DFT results

Calculations on cubic Ti3InB (titanium indium boride) (#221) with DFT (PBEsol) (remark: without LO-TO splitting) yield a highest zone-center phonon of 688 cm⁻¹.
With BEEF-vdW, we obtain for tetragonal BiInO2S (#99) (remark: without LO-TO splitting) a highest zone-center phonon of 491 cm⁻¹.
With DFT (PBEsol), we obtain for orthorhombic Y2ScInN4 (yttrium scandium indium nitride) (#65) (remark: without LO-TO splitting) a highest zone-center phonon of 616 cm⁻¹.
Calculations on Au3TaTe4 (P-43m) with DFT (PBEsol) (remark: without LO-TO splitting) yield a highest zone-center phonon of 191 cm⁻¹.
Calculations on orthorhombic CsRbLi2I4 (cesium rubidium lithium iodide) (#44) (ε_biax = -2% in the (100) plane) with DFT (r2SCAN) (remark: without LO-TO splitting) yield a highest zone-center phonon of 327 cm⁻¹.
With DFT (PBEsol), we obtain for rhombohedral B5N2P2Sb (#160) (remark: without LO-TO splitting) a highest zone-center phonon of 1019 cm⁻¹.
Calculations on TlSe-type InGaTe2 (I4/mcm) (+2% biaxial strain in the (110) plane) with DFT (PBEsol) (remark: without LO-TO splitting) yield a highest zone-center phonon of 214 cm⁻¹.
Calculations on tetragonal Hf2ZrRuN4 (hafnium zirconium ruthenium nitride) (#99) with DFT (PBEsol) (remark: without LO-TO splitting) yield a highest zone-center phonon of 734 cm⁻¹.